Calculated properties

According to LDA on r2SCAN+rVV10 geometries, a slab model of the orthorhombic Pca21 HfO2 (100) surface (free-standing, 6 cation layers) (polar axis c, 1×2 cell, bare surfaces, 1 Zr substituting for Hf per 51 Å² cell, dopants in the second cation layer) (remark: not checked against measurements) has a solution energy (taking up monoclinic ZrO2 and giving off monoclinic HfO2) of -0.037 eV per Zr and a ΔE_vac(doped) − ΔE_vac(undoped) with ΔE_vac taken as dopant-side face minus far face of -0.04 eV.